Calculated properties

Formula, Case, Theory, Remark, Result
freestanding (111)-oriented nonpolar Pbcn ZrO₂ thin film with a thickness of 3 cation layers, "indices based on a 5.0 × 5.6 × 5.2 Å unit cell, bare surfaces", one-shot HSE06 on r2SCAN+rVV10 orbitals and geometries, "not checked against measurements; the Pbcn crystal isn't quite a minimum; the film left that phase as it relaxed, and what it became depends on the search", "excess energy per surface area (mean of both faces, relative to the crystal) 1.113 J/m²; energy relative to the bulk monoclinic (P21/c) phase 666.7 meV per cation"
vacuum-separated HfO₂ (011) slab containing 8 cation planes and constructed from the non-centrosymmetric orthorhombic structure (space group Pca2_1), "polar c axis, coverage of 5 H₂O per 37 Å² on each face", one-shot HSE06 on r2SCAN+rVV10 orbitals and geometries, not checked against measurements; includes the effect of the field from its faces' net charge, "excess energy per surface area (mean of both faces, relative to the crystal and free H2O at 0 K) -0.407 J/m²; energy relative to the bulk monoclinic (P21/c) phase and free H2O at 0 K -46.0 meV per cation"